Calculated properties

Compound  Symmetry  System  Method  Remark  Electronic DOS in a window of about ±0.2 eV centered on the Fermi energy [states/eV per atom]
CuAlO2  I-42d  -  DFT (PBE)  doubtful  0.111
SnPt2Se6  P-3m1, #164  -  PBE+D3(BJ)  -  0.171
MoReTe4  -  ultrathin sheet  DFT (PBE)  -  0.366
scandium monoarsenide  Fm-3m, #225  in the unit cell of ScS  DFT (PBEsol)  -  0.138